When cubic Cu₆FeO₈ (copper iron oxide) (Fm3̄m) is calculated with r2SCAN+U+rVV10 (remark: the magnetic order is undecided), the net magnetic moment is 0.27 μB/atom. When trigonal As₂O₆Sr (P3̄1m) is calculated with r²SCAN, the net magnetic moment is 0.00 μB/atom. When orthorhombic ZrTe₅ (zirconium pentatelluride) (Cmcm) is calculated with rev-vdW-DF2, the net magnetic moment is 0.00 μB/atom. When trigonal MgS₁₄Si₂Y₆ (P3) is calculated with r²SCAN, the net magnetic moment is 0.00 μB/atom. We ran r²SCAN on orthorhombic Zr₃Mn₄Si₄ (zirconium manganese silicide) (Immm) and found that its net magnetic moment is 0.00 μB/atom. When tetragonal As₂MnO₄ (P4₂/mbc) is calculated with r2SCAN+U, the net magnetic moment is 0.00 μB/atom. When monoclinic CsO₄PSr (P2₁/m) is calculated with r²SCAN, the net magnetic moment is 0.00 μB/atom. We ran r2SCAN+rVV10 on CaMgSi (Pnma) and found that its net magnetic moment is 0.00 μB/atom. We ran r2SCAN+U on tetragonal CsBa₂Cr₂F₁₁ (cesium barium chromium fluoride) (I4/mmm) and found that its net magnetic moment is 0.00 μB/atom. We ran optB86b-vdW on ScInTe3 (Cmc21) and found that its net magnetic moment is 0.00 μB/atom. When NaInSe2 (R-3m) is calculated with r2SCAN+rVV10, the net magnetic moment is 0.00 μB/atom. We ran r2SCAN+rVV10 on tetragonal LiCu₂TaSe₄ (lithium copper tantalum selenide) (P4̄2m) and found that its net magnetic moment is 0.00 μB/atom. When orthorhombic Cs₂O₂ (caesium peroxide) (Immm) is calculated with r²SCAN, the net magnetic moment is 0.00 μB/atom. When tetragonal ZnZrN₂ (zinc zirconium nitride) (I4₁/amd) is calculated with r²SCAN, the net magnetic moment is 0.00 μB/atom. We ran r2SCAN+U+rVV10 on triclinic Mn₃O₁₂Se₄ (P1̄) (remark: the magnetic order is undecided) and found that its net magnetic moment is 0.68 μB/atom. When monoclinic Th₃Bi₂N₂ (thorium bismuth nitride) (C2/m) is calculated with r²SCAN, the net magnetic moment is 0.00 μB/atom.